| crystal | method | remark | energy relative to the free atom (at the transition state for passing through) [eV] | energy relative to an adatom on the pristine sheet (at the transition state for passing through) [eV] |
|---|---|---|---|---|
| single Ir atom on freestanding monolayer 1H-MoTe2 with an O_Te substitutional defect in the upper face | rev-vdW-DF2 on r2SCAN+rVV10 geometries | the same calculation in r2SCAN+rVV10 missed its lab check; may not be converged | -3.61 | 0.05 |
| one K adatom on unsupported graphene with a divacancy whose 4 edge carbons are replaced in alternation by N and O | HSE06+rVV10 on r2SCAN+rVV10 geometries | the same calculation in r2SCAN+rVV10 missed its lab check; the top is a crossing of two electronic states | 1.54 | 2.87 |